First-principles data

| formula | symmetry | case | functional | largest atomic spin magnetic moment [Bohr magnetons] |
|---|---|---|---|---|
| copper iron aluminum oxide Cu2FeAlO4 | P-3m1 | (10-10) surface, 7.3-Å-thick slab | r2SCAN+rVV10 | 3.975 |